Simulation summary

Compound	System	Method	Remark	Mean Born effective charge of O along a [e]	Mean Born effective charge of O along b [e]	Mean Born effective charge of O along c [e]
RP-type layered perovskite Ca2TiO4	(001) film at 0% biaxial strain, space group Pbca, the ideal Ruddlesden-Popper cell's axes a ≤ b	PBEsol on r2SCAN+rVV10 geometries	not checked against measurements	-2.86	-2.86	-2.65
Be-doped rock-salt MgO (1 Be replacing Mg in 16 formula units)	(111) film clamped to the lattice of VN, space group Cm, pseudocubic axes a ≤ b ≤ c	PBEsol on r2SCAN+rVV10 geometries	not checked against measurements	-1.96	-1.96	-1.96